DFT results

- the reaction cyclo[C(CH3)(SiI3)CHCHCHCH]* → cyclo[C(CH3)(SiI2)CHCHCHCH]* + I* on Si-terminated HfSi(210) (axes b < c < a): harmonic transition-state theory on optB88-vdW//rev-vdW-DF2 (remark: the same calculation in rev-vdW-DF2 missed its lab check on barriers; an adsorbate has partly split; the barrier may be too low, as DFT didn't follow the whole path; it probably has a faster way to split) log10 of the forward rate constant in s⁻¹ (200 °C) 12.5, log10 of the forward rate constant in s⁻¹ (300 °C) 12.4, log10 of the forward rate constant in s⁻¹ (400 °C) 12.4
- β-gallia (#12), nearest-neighbor Si_Ga–Al_Ga pair, charge +1, at a 6-fold site of Ga and a 4-fold site of Ga, Cs symmetry, local vibrational mode: the 3rd highest of 4: PBEsol at r2SCAN's lattice (remark: its lab check passed, but had no case like this) harmonic wavenumber 836 cm-1
- AlH3(N(CH3)3) adsorbed on Ir(111) precovered with 1.9 hfac per nm², 1.61 nm² cell, hfac: hexafluoroacetylacetonate: optB88-vdW//rev-vdW-DF2 (remark: a rough estimate, and no saddle) energy to press the molecule through the layer, relative to the gas 0.05 eV
- protonolysis reaction Ga(CH₃O)₂F(g) + CH₃OH(g) → Ga(CH₃O)₃(g) + HF(g): collision-limit rate theory on ωB97M-V//ωB97X-D3(BJ) (remark: this method missed its lab check on rates; no saddle was found, and the real rate may be far lower) log10 of an upper bound on the reaction probability per collision (100 °C, high-pressure limit) -4.9, log10 of an upper bound on the reaction probability per collision (200 °C, high-pressure limit) -4.1, log10 of an upper bound on the reaction probability per collision (300 °C, high-pressure limit) -3.6, log10 of an upper bound on the reaction probability per collision (400 °C, high-pressure limit) -3.2
- the aqueous cleavage of the Si-Si bond of Si(OH)2-Si on an edge of a ten-atom cage cut from silicon and capped with H, as on a (100) face (a cluster model of silicon) by acid hydrolysis with H3O⁺, 3 further explicit waters, etchant at 1 mol/L, direct path with no adduct: ωB97M-V/C-PCM//B3LYP-D4 (remark: this method missed its lab check; the change with temperature is unreliable; probably too high, as the hydronium must stay beside the bond) log10 of the Eyring rate per bond in s⁻¹ (80 °C, 1 mol/L of etchant) -9.9, log10 of the Eyring rate per bond in s⁻¹ (160 °C, 1 mol/L of etchant) -7.9
- Pd at the Σ9 (111)/(-1-15)[1-10] asymmetric tilt grain boundary in fcc Cu, one solute atom per 1.00 nm²: RPBE (remark: the same calculation in r2SCAN missed its lab check) segregation energy from a substitutional site in bulk Cu (negative if bound) (most stable site) -0.19 eV
- w-Al₀.₆₇Sc₀.₃₃N(0001) capacitor (Pt(111) electrodes, shorted, V = 0), thickness 8 cation planes, zigzag-ordered alloy, fcc Pt electrode strained to the film, abrupt single-domain model, Sc on every terminal cation site at the top interface, polarization oriented away from the top interface: PBEsol on r2SCAN+rVV10 geometries (remark: not checked against measurements) shift of the top interface's electron barrier from the stoichiometric interface's 0.39 eV
- monoclinic hafnium dioxide (#14), nearest-neighbor Nb_Hf–Lu_Hf pair, charge 0, atom: Lu with 7 O at 2.13 to 2.31 Å, part of the defect: r2SCAN meta-GGA Bader charge of Lu (ground state) 2.21 e
- α-quartz SiO2(10-10) with 7.6 vicinal silanols per nm², band of the Si-O stretch of OH bonded to Si (mixed with the motion of the slab's own bonds; bend of OH bonded to Si; the 2nd highest in wavenumber of 3 such; 2 modes per cell) at the reacting site after the step O-H* + HfCl4 → O-HfCl3* + HCl, 1.3 nm² cell: DFT (PBEsol) (remark: not checked against measurements; the product may have lower forms; less sure, as it couples to atoms that were held; rough, from few k-points) infrared intensity (per cell, summed over both in-plane directions) 170 km/mol
- anatase TiO₂(101), fluorinated (5.2 terminal + 5.2 bridging F nm⁻²), with 1.7 O nm⁻² each exchanged for 2 F, reaction O(surface) + F2(g) → 2 F(surface) + 1/2 O2(g), 1.16 nm² slab cell: HSE06//r2SCAN+rVV10 (remark: not checked against measurements; a rebuilt layer, which a real surface needn't reach) mean reaction energy (from zero up to this coverage) -3.83 eV
- otherwise H-covered Ge(110), band of the symmetric stretch of H bonded to B and Ge (one mode per cell) at the reacting site after the step B2H6(g) → BH3* + BH3(g) (at two bonded surface atoms (bare Ge and bare Ge)), 1.4 nm² cell: rev-vdW-DF2 (remark: not checked against measurements; the product may have lower forms) infrared intensity (per cell, field normal to the surface) 6.7 km/mol
- a-In–Ga–Zn–O with cation ratio In:Ga:Zn = 1:3:6, Zn atom (neighbours O at 1.91, 1.98, 2.01 and 2.04 Å; nearest metal Ga at 2.87 Å; 2.41 Å from the defect) at interstitial H (charge +1; as a hydroxyl; nearest metals Zn at 2.4 Å, Zn at 2.4 Å, Zn at 2.5 Å, In at 2.8 Å and Ga at 2.8 Å): LAK on r2SCAN geometries (remark: such values missed their lab check; a learned potential made the glass; includes a lasting rearrangement of the glass) quadrupole coupling C_Q of ⁶⁷Zn -21.3 MHz, field-gradient asymmetry η 0.71
- alpha-aluminium oxide, nearest-neighbor Y_Al–Cl_O pair, charge 0, spin 1/2, about C1 symmetry, nucleus: O with 3 Al at 1.83 to 1.97 Å and 1 Y at 2.35 Å, 2.35 Å from the atom with the most spin: PBEsol on HSE06 geometries (remark: this charge is never the stable one) isotropic ¹⁷O hyperfine coupling a -35.0 MHz, axial ¹⁷O hyperfine coupling b (A∥ = a + 2b) -1.11 MHz, quadrupole coupling eQVzz/h of ¹⁷O 2.36 MHz, net spin on the atom (in its Voronoi cell) 0.026 electrons
- rocksalt MgO with 2 Hf_Mg and 2 V_Mg per 16 f.u., lowest-energy configuration in the search, zero-stress geometry, symmetry C2/m: HSE06 on r2SCAN+rVV10 geometries (remark: not checked against measurements) calculated band gap 6.12 eV
- Mg-doped GaAlAs₂ (P-4m2, 3.12% of Al sites substituted, 3.4×10²⁰ cm⁻³), ordered alloy, periodically repeated neutral dopants, lattice constants fixed at the undoped r2SCAN values, no SOC: r2SCAN meta-GGA (remark: the same calculation in HSE06 missed its lab check) calculated change in the band gap (undoped host with as many holes in jellium) 0.007 eV, rise of the absorption edge (undoped host with as many holes in jellium) 0.173 eV, optical effective mass (undoped host with as many holes in jellium) 0.469 m_e, unscreened plasma energy (undoped host with as many holes in jellium) 1.00 eV
- reaction Cu(P(CH3)3)(Cp)* → Cu(Cp)* + P(CH3)3* on Al-terminated θ-CuAl2(001) precovered with 2.7 CH3CH(CH2)CH3 per nm², slab cell with a surface area of 1.83 nm²: harmonic transition-state theory on rev-vdW-DF2 (remark: this method missed its lab check on clean surfaces' barriers; the surface itself rearranges; a bond is so stretched that an adsorbate may be little more than its pieces; the layer rearranges into a higher form than its reference, and a lower one may exist; the search may have missed a lower arrangement of the layer; may be too fast, as any rise to the separated fragments isn't counted) log10 of the forward rate constant in s⁻¹ (200 °C) 9.1, log10 of the forward rate constant in s⁻¹ (300 °C) 9.7, log10 of the forward rate constant in s⁻¹ (400 °C) 10.2